1. CdAgBi in P63mc, on the lattice of SrAgBi: hybrid DFT (HSE06) calculated band gap Eg 0.00 eV
2. BaHfAs2 in R-3m: PET-OMat-S (machine-learned potential) minimum optical phonon frequency ω_min at the Γ point (imaginary modes negative) 77.23 cm⁻¹
3. AgGaGeO4 in I-4: r²SCAN+D3(BJ) calculated band gap Eg 1.62 eV
4. MgGeAs2 (magnesium germanium arsenide) in I-42d: DFT (LDA) calculated band gap Eg 0.74 eV